PBEsol + spin-orbit coupling predicts that WRu3 (P-6m2) has a plasma energy ħω_p along a of 7.0 eV and a ħω_p,c of 6.3 eV.